Computed values

When neutral interstitial Li (Li_i) in B3 MgTe (32-site supercell, μ_Mg at the Mg-rich limit) is calculated with WC (remark: doubtful: it includes the strain energy of another functional's geometry), the defect formation enthalpy ΔH_f is 1.04 eV.

We ran LDA on a neutral S monovacancy (VS) (site 3 of 4) in MoW3S8 (No. 25) (24-atom cell, chemical potentials of the pure elements) (remark: doubtful: it includes the strain energy of another functional's geometry) and found that its defect formation enthalpy ΔH_f is 3.69 eV.

When neutral interstitial Cu (Cu_i) in wurtzite BP (36-site supercell, μ_P at the P-rich limit) is calculated with PBE+D4 (remark: doubtful: it includes the strain energy of another functional's geometry), the defect formation enthalpy ΔH_f is 4.69 eV.

We ran vdW-DF-cx on a neutral Cu antisite on the Al site (CuAl) (site 3 of 4) in Al7Cu (No. 12) (32-site supercell, μ_Cu at the Cu-rich limit) (remark: doubtful: it includes the strain energy of another functional's geometry) and found that its defect formation enthalpy ΔH_f is -0.16 eV.

We ran PBE+D3(BJ) on neutral interstitial Li (Li_i) in ZnHg2Te3 (No. 5) (24-atom cell, chemical potentials of the pure elements) (remark: doubtful: it includes the strain energy of another functional's geometry) and found that its defect formation enthalpy ΔH_f is -0.59 eV.

When a neutral single vacancy (VGe) in diamond-cubic Ge (32-atom cell, chemical potentials of the pure elements) is calculated with MACE-MPA-0 (machine-learned potential), the defect formation enthalpy ΔH_f is 1.77 eV. In the lab, Ge (Fd-3m) shows a vacancy formation energy of 2 eV (quenching).

When neutral interstitial B (B_i) in rutile RhO2 (24-site supercell, μ_O at the O-rich limit) is calculated with PBE (remark: doubtful: it includes the strain energy of another functional's geometry), the defect formation enthalpy ΔH_f is -2.11 eV.

When a neutral S monovacancy (VS) (site 2 of 3) in Mo2S3Se (No. 156) (24-atom cell, chemical potentials of the pure elements) is calculated with LDA (remark: doubtful: it includes the strain energy of another functional's geometry), the defect formation enthalpy ΔH_f is 3.65 eV.

We ran PBEsol+D3 on neutral interstitial Ga (Ga_i) in Ga3InSe3S (No. 156) (32-atom cell, chemical potentials of the pure elements) (remark: doubtful: it includes the strain energy of another functional's geometry) and found that its defect formation enthalpy ΔH_f is 1.24 eV.

When a neutral Sb monovacancy (VSb) in PbSb2O6 (No. 162) (27-atom cell, chemical potentials of the pure elements) is calculated with MACE-MPA-0 (machine-learned potential), the defect formation enthalpy ΔH_f is 11.74 eV.

When a neutral Se monovacancy (VSe) in BiTlSe2 (No. 166) (28-atom cell, chemical potentials of the pure elements) is calculated with PET-OMat-S (machine-learned potential), the defect formation enthalpy ΔH_f is 1.88 eV.

When a neutral Ag vacancy (site 2 of 2) in Ag3O4 (P21/c) (28-atom cell, Ag-rich) is calculated with PBEsol, the defect formation enthalpy ΔH_f is 2.25 eV.

When a neutral Ca interstitial in CaBe2Ge2 (P4/nmm) (30-atom cell, from the pure elements) is calculated with MACE-MPA-0 (machine-learned potential), the defect formation enthalpy ΔH_f is 4.06 eV.

We ran PBE on a neutral N monovacancy (VN) in Ga2NAs (No. 115) (32-atom cell, chemical potentials of the pure elements) (remark: doubtful) and found that its defect formation enthalpy ΔH_f is 0.96 eV.

We ran PET-OMat-S (machine-learned potential) on a neutral B monovacancy (VB) in wurtzite BN (48-site supercell, μ_B at the B-rich limit) and found that its defect formation enthalpy ΔH_f is 8.10 eV.

When neutral interstitial F (F_i) in AlIn2P3 (No. 156) (24-atom cell, chemical potentials of the pure elements) is calculated with PBEsol+D3(BJ) (remark: doubtful: it includes the strain energy of another functional's geometry), the defect formation enthalpy ΔH_f is -2.62 eV.